Calculated properties

compound  case  theory  remark  result
clean copper (110) surface  reaction Ru(tmm)(CO)3 → C7H5O3Ru* + H* (by C-H scission; Ru(tmm)(CO)3 = tricarbonyl(trimethylenemethane)ruthenium), 1.08 nm² cell  r2SCAN+rVV10  this method missed its lab check on barriers; a higher saddle may lie on the way  E<sub>TS</sub> relative to the separated reactants -1.75 eV
bare TiN(100) slab  reaction RuCpEt(CO)2 → Ru(C5H5)Et(CO)* + CO* (RuCpEt(CO)2 = dicarbonyl(cyclopentadienyl)(ethyl)ruthenium) at a full inhibitor layer of bis(dimethylamino)dimethylsilane (bound by SiMe2(NMe2)2 → SiC4H12N* + C2H6N*; 1.1 per nm²), less one molecule per cell,, 1.78 nm² cell  r2SCAN+rVV10  an unconfirmed saddle; other bonds change too  Bader charge of the reacting Ti atom at the transition state 1.84 e; Bader charge of the reacting Ru atom at the transition state 0.61 e; Bader charge of the reacting C atom at the transition state 0.74 e